Calculated properties

gaseous Pt(OH)2⁺ (doublet, cation of: dihydroxoplatinum) was studied in ωB97X-D3(BJ) (remark: a ground state's spin is unsure), where its zero point energy (ZPE) equals 0.741 eV, its lowest harmonic vibrational wavenumber equals 114 cm⁻¹ and its maximum harmonic wavenumber ν̃_max equals 3723 cm⁻¹.
Within ωB97X-D3(BJ), gaseous In(C5Me5)⁻ (doublet, anion of: (pentamethylcyclopentadienyl)indium) (remark: the ion is at best metastable) is found to have a zero point energy (ZPE) of 5.975 eV.
Within ωB97X-D3(BJ), gaseous SiS2⁺ (doublet, cation of: silicon disulfide) is found to have a zero point energy (ZPE) of 0.083 eV.
gaseous GeCl3(NCO) (name: trichloro(isocyanato)germane) was studied in ωB97X-D3(BJ), where its zero point energy (ZPE) equals 0.500 eV, its lowest harmonic vibrational wavenumber equals 14 cm⁻¹ and its maximum harmonic wavenumber ν̃_max equals 2356 cm⁻¹.